{"formula": "Mg2Si (dimagnesium silicide)", "sg": "#225", "case": "iridium-on-magnesium substitution (Ir_{Mg}), 1 in every 32 substituted", "xc": "PBEsol", "remark": "doubtful: the moment doesn't fit the electron count, so bands are partly filled on this k-mesh", "net spin moment of the cell [μB]": 0.773, "largest spin moment on one atom [μB]": 0.182}
{"formula": "Cd3HgS3Se", "sg": "Cm", "xc": "r2SCAN", "mean electron mass [electron masses]": 0.10}